Simulation summary

atomic H adsorbed on Al/Sc-terminated Al3Sc(111) precovered with 10.3 Sc per nm² (1.16 nm² cell) was studied in rev-vdW-DF2 (remark: the program warned about an electronic state), where its shortest H–Sc bond length between adsorbate and surface equals 2.08 Å.